Calculations on the oxidation of the Ge–Si bond in GeH(OH)2-SiH3 (a cluster model of SiGe) by aqueous H2O2 in the presence of NH3 (3 more explicit waters, c(etchant) = 1 mol/L, etchant preassembled, oxidation in multiple steps) with ωB97M-V/C-PCM//B3LYP-D4 (remark: this method missed its lab check; ωB97M-V's barriers for Ge and SiGe are far above those from measured etch rates) yield a Gibbs free energy of activation ΔG‡ at 25 °C for the greatest climb from the reactants or any previously reached minimum of 50.3 kJ/mol and a log10 of the Eyring rate constant per bond (s⁻¹) at 25 °C and 1 M preassociated etchant of 4.0. Calculations on Os impurity in Si2 W1 [I4/mmm, #139] (element-rich limits at μi = μi(pure element) or where a vacancy formation energy reaches zero, other compounds neglected) with RPBE on r²SCAN geometries (remark: not checked against measurements; may not be converged with the cell's size; this route is in doubt) yield a W-rich equilibrium activation enthalpy of interstitial diffusion, with its most stable site as the zero of energy of 7.80 eV and a Si-rich equilibrium activation enthalpy of interstitial diffusion, with its most stable site as the zero of energy of 8.71 eV.